Calculated properties

Zr2N2Te [P-3m1], neutral N vacancy, 30-atom cell, from the pure elements by SCAN+rVV10 (remark: doubtful: it includes the strain energy of another functional's geometry) → energy of formation 3.46 eV
CdNbVO6 [Amm2] by SCAN (remark: doubtful: it includes the strain energy of another functional's geometry) → alloy formation enthalpy from the Amm2 parent compounds CdV₂O₆ and CdNb₂O₆ 3.645 meV atom⁻¹